Calculated properties

Q: What does DFT-HSE06 give for orthorhombic ZrGe7O16 in Immm, No. 71?
A: The E_f is -1.87 eV atom⁻¹.

Q: What does r2SCAN+rVV10 give for rhombohedral CdMgS2 in R-3m, No. 166?
A: The net magnetization is 0.00 μB/atom.

Task: estimate the r2SCAN+U result for triclinic Mo11La12O36 in P1, No. 1.
Answer: maximum local magnetic moment 1.64 Bohr magnetons, volume magnetization μ_0M 0.00 T and magnetic energy difference ΔE = E_other − E_FM (lowest-energy other order) -82 meV per magnetic atom

Q: What does the study of a defect (r2SCAN+rVV10, against HSE06's band edges, with one trapped carrier's self-interaction removed) give for an arsenic-for-selenium substitution in orthorhombic Be3CdSe4 in Pmn2_1, No. 31?
A: The formation energy of the defect with the Fermi level at mid-gap, under growth conditions that favour it is 0.40 eV.

Task: estimate the DFT-r2SCAN result for hexagonal AlBe3N3 in P6_3/mmc, No. 194.
Answer: ρ_calc 3.16 g/cm^3, energy relative to competing phases 71 meV/atom and energy of cohesion 5.45 eV atom⁻¹

Q: What does DFT-HSE06 give for Cu2MgTiO4 in C2/m?
A: The net magnetization is 0.00 μB/atom.

Q: What does r2SCAN+rVV10 give for a neutral vacancy on the arsenic sublattice in orthorhombic RhAsSe in Pna2_1, No. 33?
A: The vacancy-induced change in total magnetic moment is 1 Bohr magnetons.

Q: What does the study of adsorption in HSE06 (starting from r2SCAN's structures) give for the monoclinic Au5Cu7 (001) surface in C2/m, No. 12?
A: The HSE06-calculated oxygen adsorption energy ΔE_O is 2.05 eV, the OH adsorption energy (HSE06) is 0.69 eV and the HSE06 adsorption energy of O relative to that of OH is 1.37 eV.